First-principles data

crystal	system	theory	remark	result
gas-phase reaction Pd(hfac)2 + H2 → PdH(hfac) + Hhfac	hfac: hexafluoroacetylacetonato	PBE0-D3(BJ)	not checked against measurements	heat of reaction at 298 K (ΔH, negative if exothermic) 138.6 kJ mol⁻¹; entropy of reaction, ΔS_rxn (T = 298 K, P = 1 bar) 107 J/(mol K)
gas-phase reaction SiH2F2 → SiHF + HF	-	CCSD(T)//PBE0-D3(BJ)	not checked against measurements	ΔH_rxn at 298 K 341.8 kJ mol⁻¹
gas-phase reaction Ir(acac)(CO)2 + H2 → IrH(CO)2 + Hacac	acac: acetylacetonato	ωB97M-V//PBE0-D3(BJ)	not checked against measurements	heat of reaction at 298 K (ΔH, negative if exothermic) 183.9 kJ mol⁻¹; reaction Gibbs energy, Δ_rG, at T = 298 K and p = 1 bar 155 kJ mol⁻¹; reaction Gibbs energy, Δ_rG, at T = 500 K and p = 1 bar 135 kJ mol⁻¹; reaction Gibbs energy, Δ_rG, at T = 700 K and p = 1 bar 116 kJ mol⁻¹
gas-phase reaction CH3CH(OH)CH2NCH2 → CH3CHCHNCH2 + H2O	-	r2SCAN-D4//PBE0-D3(BJ)	not checked against measurements	ΔH_rxn at 298 K 37.7 kJ mol⁻¹